Simulation summary

When cubic ZnAuCuSc (F-43m) is calculated with DFT-r2SCAN, the 3d orbital population per Zn atom (occupied states) is 10 and the band center ε_3d − EF of occupied Zn states is -7.41 eV.

We ran DFT-r2SCAN on Sc3RhGa2AlSn2 (Amm2) and found that its 5p orbital population per Sn atom (occupied states) is 3.1 and its band center ε_5p − EF of occupied Sn states is -3.24 eV.

When FeRh2IrO8 (Cmmm) is calculated with r2SCAN+U, the 3d orbital population per Fe atom (occupied states) is 5.6, the band center ε_3d − EF of occupied Fe states is -6.30 eV, the 4d orbital population per Rh atom (occupied states) is 7.0, the band center ε_4d − EF of occupied Rh states is -3.47 eV, the 5d orbital population per Ir atom (occupied states) is 6.4 and the band center ε_5d − EF of occupied Ir states is -4.28 eV.

When cubic Pd12Y4P (Im-3m) is calculated with DFT-r2SCAN, the 4d orbital population per Y atom (occupied states) is 1.9, the band center ε_4d − EF of occupied Y states is -3.41 eV, the 4d orbital population per Pd atom (occupied states) is 9.3, the band center ε_4d − EF of occupied Pd states is -3.51 eV, the 3p orbital population per P atom (occupied states) is 3.5 and the band center ε_3p − EF of occupied P states is -5.67 eV.

When rhombohedral GaGeSb (R-3m) is calculated with r2SCAN+rVV10, the 4p orbital population per Ge atom (occupied states) is 2.6, the band center ε_4p − EF of occupied Ge states is -3.90 eV, the 5s orbital population per Sb atom (occupied states) is 1.4, the band center ε_5s − EF of occupied Sb states is -9.76 eV, the 5p orbital population per Sb atom (occupied states) is 3.3 and the band center ε_5p − EF of occupied Sb states is -3.16 eV.

When PrAuSn (P63/mmc) is calculated with DFT-r2SCAN, the 5p orbital population per Sn atom (occupied states) is 3.2 and the band center ε_5p − EF of occupied Sn states is -2.57 eV.

When Sr2Mg3Bi4 (Cmce) is calculated with r2SCAN+rVV10, the 6s orbital population per Bi atom (occupied states) is 1.9, the band center ε_6s − EF of occupied Bi states is -10.56 eV, the 6p orbital population per Bi atom (occupied states) is 4.5 and the band center ε_6p − EF of occupied Bi states is -2.06 eV.

We ran r2SCAN+U on HfTaMoO6 (P-31c) and found that its 2p orbital population per O atom (occupied states) is 4.9 and its occupied O 2p band centre relative to the VBM is -3.44 eV.

We ran DFT-r2SCAN on hexagonal WLaGe3 (P63/mmc) and found that its 5d orbital population per La atom (occupied states) is 2.1, its band center ε_5d − EF of occupied La states is -3.88 eV, its 4f orbital population per La atom (occupied states) is 0.3, its band center ε_4f − EF of occupied La states is -1.65 eV, its 5d orbital population per W atom (occupied states) is 5.2 and its band center ε_5d − EF of occupied W states is -2.95 eV.

We ran DFT-r2SCAN on hexagonal Ag2Ta2P6O21 (P63/m) and found that its 4d orbital population per Ag atom (occupied states) is 9.9, its occupied Ag 4d band centre relative to the VBM is -0.59 eV, its 5d orbital population per Ta atom (occupied states) is 2.2, its occupied Ta 5d band centre relative to the VBM is -6.70 eV, its 3p orbital population per P atom (occupied states) is 1.0 and its occupied P 3p band centre relative to the VBM is -6.96 eV.

When hexagonal Al4Pd6La (P-6m2) is calculated with DFT-r2SCAN, the 3p orbital population per Al atom (occupied states) is 2.0 and the band center ε_3p − EF of occupied Al states is -3.49 eV.

When tetragonal Tl2KCsCl8 (I-4) is calculated with r2SCAN+rVV10, the 5p orbital population per Cs atom (occupied states) is 6.0, the occupied Cs 5p band centre relative to the VBM is -5.36 eV, the 3p orbital population per K atom (occupied states) is 6.0, the occupied K 3p band centre relative to the VBM is -11.03 eV, the 6s orbital population per Tl atom (occupied states) is 1.0 and the occupied Tl 6s band centre relative to the VBM is -5.60 eV.